DFT results

With BEEF-vdW, we obtain for an interstitial H atom (H_i) in Ca3Pd2 (space group No. 148) a binding energy of one added H atom of 0.52 eV, a volume that one added H atom takes up of -7.4 Å³ and a change of the cell's net moment with one H atom added of 0.00 μB.